Simulation summary

1. InGa2N3 in P3m1: GGA-PBEsol CBM effective mass 0.09 m_e
2. Cu4In3Sn in Pmm2, +2.4% [001] uniaxial strain: GGA-PBE (remark: doubtful) E(ε) − E(0) 3.105 meV per atom
3. RuCo2NiSi8 in Pmmm, biaxial ε∥ = -0.75%, (001) plane: GFN1-xTB (tight binding) V/N 14.5 A^3/atom
4. AlBAs2 in P-6m2: PBE+D3(BJ) V/N 21.3 A^3/atom
5. ZnCdSn2O6 in Cm, -2.25% [001] uniaxial strain: GGA-PBE lattice parameter a 11.67 Å, cell parameter along the b axis 3.280 Å, c-axis lattice parameter 7.653 Å, theoretical density 6.095 g/cc, average nearest-neighbor distance ⟨dNN⟩ 2.052 Å, min. Cd–1NN distance 2.135 Å
6. Zn3InPAs2 in P-6m2: GGA-PBEsol V/N 20.5 A^3/atom
7. Sn6C5 in C2/m: GGA-PBEsol min. C–1NN distance 2.320 Å, largest C–ligand distance in the first coordination shell 2.446 Å
8. PdTaNbS6, sheet: GGA-PBEsol work function φ 5.61 eV
9. Re5As4 in I4/m: PET-OMAD-S (machine-learned potential) frequency of the lowest Γ-point optical mode (negative values denote imaginary frequencies) 103.7 1/cm
10. Zr2Ta3C2N3 in I4mm: GGA-PBE density of electronic states g(E) within roughly 0.2 eV on either side of the Fermi level 0.338 states/eV per atom
11. silicon(IV) oxide in C2/c, -4.5% [010] uniaxial strain: GGA-PBEsol static k value 4.3; vs experiment: unstrained SiO2 (amorphous, vitreous silica): static permittivity = 4
12. Hf2TaNbC4 in Imma, Imma configuration, 62% heteroatomic pairs: GGA-PBE (remark: doubtful: it includes the strain energy of another functional's geometry) total energy with respect to the P2/m-ordered phase 12.14 meV per atom